First-principles data

When intermetallic MgHf₁₂In₃ in P4/mmm, No. 123 is calculated with r2SCAN meta-GGA, the reflectance at 450 nm is 53 %, the reflectance at 550 nm is 58 %, the reflectance at 633 nm is 61 % and the reflectance at 650 nm is 61 %. We ran r2SCAN meta-GGA on intermetallic Ru₄Rh₂Pt₃ in C2/m, No. 12 and found that its reflectance at 450 nm is 77 %, its reflectance at 550 nm is 79 %, its reflectance at 633 nm is 79 % and its reflectance at 650 nm is 80 %. When Y₅SbSe₄ in Immm, No. 71 is calculated with r2SCAN+rVV10, the reflectance at 450 nm is 18 %, the reflectance at 550 nm is 14 %, the reflectance at 633 nm is 41 % and the reflectance at 650 nm is 48 %. When La₄SbS₃ in Pmmm, No. 47 is calculated with r2SCAN+rVV10, the reflectance at 450 nm is 24 %, the reflectance at 550 nm is 19 %, the reflectance at 633 nm is 17 % and the reflectance at 650 nm is 17 %. We ran r2SCAN meta-GGA on copper cobalt sulfide (Cu₃CoS₄) in I4̄2m, No. 121 and found that its reflectance at 450 nm is 38 %, its reflectance at 550 nm is 51 %, its reflectance at 633 nm is 50 % and its reflectance at 650 nm is 50 %. When intermetallic VFeCoZn in F4̄3m, No. 216 is calculated with r2SCAN meta-GGA, the reflectance at 450 nm is 63 %, the reflectance at 550 nm is 58 %, the reflectance at 633 nm is 54 % and the reflectance at 650 nm is 55 %. We ran r2SCAN meta-GGA on Ba6SrMg5 in Immm and found that its reflectance at 450 nm is 47 %, its reflectance at 550 nm is 49 %, its reflectance at 633 nm is 52 % and its reflectance at 650 nm is 53 %. When intermetallic Ti₅Mo₄Zn in P4/mmm, No. 123 is calculated with r2SCAN meta-GGA, the reflectance at 450 nm is 53 %, the reflectance at 550 nm is 51 %, the reflectance at 633 nm is 53 % and the reflectance at 650 nm is 54 %.